First-principles data

Tl4ClBr3 [Cmmm] / DFT (PBE) (remark: doubtful) / electron effective mass m*: 0.22 m_0